Computed values

With PBE, we obtain for Sn4Al4Co4Y in I4/mmm a ΔHf of -0.28 eV atom⁻¹.